r2SCAN+rVV10 run on Y2ReRu2 [No. 71] finished: cell volume per atom = 20.0 Å^3/atom